formula & space group & case & method & result \\
\hline
GdIn$_{6}$GaSe$_{20}$ (gadolinium indium gallium selenide) & #4 & - & r2SCAN+rVV10 & formation energy from the elements -0.55 eV per atom \\
BiRu$_{2}$O$_{6}$ (bismuth ruthenium oxide) & #162 & (10-12)-oriented surface & r2SCAN & specific surface energy 0.90 J m⁻² \\